Calculated properties

We ran the RPA on formation and cohesion (on r2SCAN's orbitals) on LaCCl (C2/m, monoclinic) and found that its RPA formation energy is -1.40 eV per atom.